LuScNb2O8 [P2]
functional: DFT-r2SCAN
mean distance from Nb to its 6 nearest neighbours: 2.011 Å

SrNb2O6 [C2/m]
functional: DFT-r2SCAN
mean distance from Nb to its 6 nearest neighbours: 2.027 Å

Ti2NbCo4Ge4 [Immm]
functional: DFT-r2SCAN
mean distance from Nb to its 6 nearest neighbours: 2.692 Å

InNbO4 [P2/c]
functional: DFT-r2SCAN
mean distance from Nb to its 6 nearest neighbours: 2.007 Å

ordered NaTa0.75Nb0.25Se1.5Te0.5 [Cm]
functional: DFT-PBEsol
mean distance from Nb to its 6 nearest neighbours: 2.620 Å
mean distance from Ta to its 6 nearest neighbours: 2.660 Å

NbV2S6 [Cm]
functional: r2SCAN+D3(BJ)
mean distance from Nb to its 6 nearest neighbours: 2.446 Å
mean distance from V to its 6 nearest neighbours: 2.376 Å

ordered Ta0.25Nb0.75Se2 [Imm2]
functional: r2SCAN+D3(BJ)
mean distance from Nb to its 6 nearest neighbours: 2.598 Å

Nb2SnTe6 [C2/m]
functional: r2SCAN+rVV10
mean distance from Nb to its 6 nearest neighbours: 2.815 Å